| crystal | space group | case | theory | remark | result |
|---|---|---|---|---|---|
| orthorhombic Ti-Al compound TiAl5 (100) | Cmmm | 7.9 Å thick | BEEF-vdW | - | density of states N(E) averaged over approximately E_F ± 0.2 eV 0.673 states/eV per atom |
| hexagonal barium copper silicide (BaCu2Si) | P63/mmc | (11-20) facet, 10.3 Å thick | r2SCAN+SOC | doubtful | density of states N(E) averaged over approximately E_F ± 0.2 eV 0.295 states/eV per atom |
| BaRhPdSb2 | P4/nmm | (100) surface, 7.0 Å film | HISS | doubtful: it includes the strain energy of another functional's geometry | surface formation energy 0.8 J m⁻² |
| rhombohedral ordered Hg0.25Zn0.75S | R3m | neutral Zn vacancy (V_Zn) (site 6 of 6), supercell size: 48 atoms, reference: pure elements | DFT-PBEsol | - | formation energy 3.7 eV |
| tetragonal cobalt copper silicide (Co2CuSi2) | P4/mbm | Sn at the Si position (Sn_Si), 1 in every 12 substituted | DFT-PBEsol | - | density of states N(E) averaged over approximately E_F ± 0.4 eV 0.362 states/eV per atom |
| elpasolite NaCs2SbCl6 | - | neutral interstitial O atom (O_i), supercell size: 30 atoms, reference: pure elements | DFT-PBEsol | - | formation energy 0.6 eV |
| cubic SnSSe (001) | F-43m | 10.6 Å thick | DFT (r2SCAN) | - | ionization energy 5.9 eV |
| tetragonal Mg-Pd-In compound Mg2Pd9In | P4/mmm | - | DFT-PBEsol | - | density of states N(E) averaged over approximately E_F ± 0.4 eV 0.837 states/eV per atom |